crystal; system; functional; isotropic HFCC for ¹³C [MHz]; b(¹³C) (where A∥ = a + 2b) [MHz]; N↑ − N↓ in the atom's Voronoi cell [electrons]; local s-channel spin population (PAW-sphere projection) [electrons]; net p-electron spin within the atom's projector augmented-wave sphere [electrons]
3C-silicon carbide; Zn atom occupying a Si lattice site (ZnSi), 3C polytype, charge 0, spin 1, about C3v symmetry, nucleus: C with 4 Si at 1.88 to 1.89 Å, 2.95 Å from the atom with the most spin, mean of 3 alike; HSE; 3.15; 1.75; 0.029; 0.002; 0.018